crystal	case	functional	remark	+2/0 trap level above the valence band edge of amorphous InGaZn₄O₇ [eV]
a-HfO₂/a-InGaZn₄O₇ interface with a nearby oxygen vacancy	mixed In/Zn coordination (1 In, 3 Zn), 5.5 Å inside a-InGaZn₄O₇ from interface 1	HISS	one site in one model; the glass itself may hold the carrier; a nearby site is lower; a lower state of another sort isn't counted; not converged with the cell's size; a lower structure may be missing; the same calculation in HSE06 missed its lab check	3.14
an O vacancy near the interface of amorphous Al2O3 on amorphous InGaZn4O7	3.7 Å into the amorphous InGaZn4O7 from interface 1, at a site bonded to 1 In + 3 Zn	DFT (r2SCAN)	one site in one model; the glass itself may hold the carrier; not converged with the cell's size; a lower structure may be missing; the same calculation in HSE06 missed its lab check	1.11